Computed values

Formula & Space group & Case & Method & Substitution energy E_sub [eV] \\
\hline
Ba2MgZn3Si4 & P-4m2, #115 & Li_Zn center (4-fold site), 1 out of 12 & DFT-PBEsol & 0.20 \\